{"formula": "NbPo₂H", "sg": "#160", "case": "sheet, 2 layers thick", "xc": "HSE06+D3", "valence band maximum below the vacuum level [eV]": 4.53}
{"formula": "GaAgOS", "sg": "#14", "case": "(001) surface plane, 11.6 Å slab", "xc": "DFT (r2SCAN)", "valence band maximum below the vacuum level [eV]": 6.32}
{"formula": "barium metatantalate", "sg": "#162", "case": "(101̄1) surface plane, 10.7 Å slab", "xc": "GAM", "valence band maximum below the vacuum level [eV]": 6.85}
{"formula": "ordered MoSe₁.₅Te₀.₅", "sg": "#12", "case": "sheet, 1 layer thick", "xc": "vdW-DF-cx", "remark": "doubtful", "valence band maximum below the vacuum level [eV]": 5.54}
{"formula": "silicon dioxide", "case": "(10-11) film, ~14 Å thick", "xc": "DFT (r2SCAN)", "valence band maximum below the vacuum level [eV]": 7.08}
{"formula": "V2O5", "sg": "C2/m", "case": "sheet, 1 layer", "xc": "DFT (r2SCAN)", "valence band maximum below the vacuum level [eV]": 9.11}
{"formula": "Bi3GaO6", "sg": "P21/c", "case": "(001) surface, 12.2 Å film", "xc": "HISS+SOC", "remark": "doubtful: the cells may differ in a second way, such as a distortion that only some of them made, so their differences needn't come from the stated change", "valence band maximum below the vacuum level [eV]": 5.62}
{"formula": "MnCaCsCl₆", "sg": "#5", "case": "(100) surface plane, 13.8 Å slab", "xc": "HSE12", "valence band maximum below the vacuum level [eV]": 8.20}
{"formula": "Cd2HgZn2Se5", "sg": "R3m", "case": "(11-20) surface, 6.3 Å film", "xc": "r2SCAN+D4", "valence band maximum below the vacuum level [eV]": 5.83}
{"formula": "SnPb₄Se₂Te₃", "sg": "#44", "case": "(100) surface plane, 8.9 Å slab", "xc": "DFT (r2SCAN)", "valence band maximum below the vacuum level [eV]": 4.77}
{"formula": "ZnMg₂O₃", "sg": "#40", "case": "(010) surface plane, 4.0 Å slab", "xc": "DFT-LDA", "valence band maximum below the vacuum level [eV]": 5.92}
{"formula": "ordered GaP₀.₂As₀.₆Sb₀.₂", "sg": "#44", "case": "(010) surface plane, 4.0 Å slab", "xc": "r2SCAN+D3(BJ)", "valence band maximum below the vacuum level [eV]": 5.00}
{"formula": "Ag₃CsSe₂", "sg": "#12", "case": "(100) surface plane, 7.6 Å slab", "xc": "DFT (r2SCAN)", "valence band maximum below the vacuum level [eV]": 3.79}
{"formula": "PtSnSSe₃", "sg": "#8", "case": "sheet, 1 layer thick", "xc": "r2SCAN+D3(BJ)", "remark": "doubtful", "valence band maximum below the vacuum level [eV]": 5.95}
{"formula": "bismuth orthovanadate", "sg": "#60", "case": "(010) surface plane, 17.8 Å slab", "xc": "DFT-LDA", "valence band maximum below the vacuum level [eV]": 7.75}
{"formula": "MgMnBi2S4Cl2", "sg": "C2/m", "case": "(010) surface, 5.7 Å film", "xc": "r2SCAN+rVV10", "remark": "not the ground state", "valence band maximum below the vacuum level [eV]": 5.25}
{"formula": "scheelite strontium tungsten oxide", "sg": "#88", "case": "(101) surface plane, 9.8 Å slab", "xc": "DFT (PBEsol)", "valence band maximum below the vacuum level [eV]": 5.85}
{"formula": "NaLiBe2P2", "sg": "P-3m1", "case": "(11-20) surface, 9.1 Å film", "xc": "DFT (PBEsol)", "valence band maximum below the vacuum level [eV]": 4.59}
{"formula": "Fr₂Se", "case": "(110) film, about 15 Å thick, with cesium in place of the outermost francium", "xc": "hybrid DFT (HSE06)", "valence band maximum below the vacuum level [eV]": 3.60}
{"formula": "Mo2SSeTe2", "sg": "Cm", "case": "sheet, 3 layers", "xc": "SCAN+rVV10", "remark": "doubtful", "valence band maximum below the vacuum level [eV]": 5.26}
{"formula": "ordered Mg₀.₅Cd₀.₅Se₀.₅Te₀.₅", "sg": "#160", "case": "(112̄0) surface plane, 6.6 Å slab", "xc": "DFT (PBEsol)", "valence band maximum below the vacuum level [eV]": 5.55}
{"formula": "KGeNO", "sg": "#29", "case": "(100) surface plane, 11.5 Å slab", "xc": "GAM", "valence band maximum below the vacuum level [eV]": 4.52}
{"formula": "ZrTiO4", "sg": "C2/m", "case": "(001) surface, 14.4 Å film", "xc": "DFT (r2SCAN)", "valence band maximum below the vacuum level [eV]": 6.48}
{"formula": "SnSSe", "sg": "#10", "case": "sheet, 1 layer thick", "xc": "rev-vdW-DF2", "valence band maximum below the vacuum level [eV]": 6.33}
{"formula": "HfLi₂Br₆", "sg": "#162", "case": "sheet, 1 layer thick", "xc": "TM", "valence band maximum below the vacuum level [eV]": 7.36}
{"formula": "RbSbO₂", "sg": "#15", "case": "(001) surface plane, 7.0 Å slab", "xc": "DFT (PBEsol)", "valence band maximum below the vacuum level [eV]": 4.40}
{"formula": "TaInOBr₄", "sg": "#5", "case": "sheet, 4 layers thick", "xc": "hybrid DFT (HSE06)", "valence band maximum below the vacuum level [eV]": 6.52}
{"formula": "AlGaS₂Se", "sg": "#8", "case": "(010) surface plane, 7.5 Å slab", "xc": "hybrid DFT (HSE06)", "valence band maximum below the vacuum level [eV]": 6.66}
{"formula": "AgAsO₃", "sg": "#12", "case": "(110) surface plane, 8.2 Å slab", "xc": "DFT (r2SCAN)", "valence band maximum below the vacuum level [eV]": 6.01}
{"formula": "Sr2La4Sn3O2", "sg": "I4/mmm", "case": "(101) surface, 9.7 Å film", "xc": "r2SCAN+rVV10", "valence band maximum below the vacuum level [eV]": 2.55}
{"formula": "Cs₂TeCl₄Br₂", "sg": "#139", "case": "(100) surface plane, 15.1 Å slab", "xc": "DFT (r2SCAN)", "valence band maximum below the vacuum level [eV]": 6.51}
{"formula": "LaCrS3", "sg": "Pnma", "case": "(001) surface, 19.4 Å film", "xc": "DFT (r2SCAN)", "valence band maximum below the vacuum level [eV]": 4.75}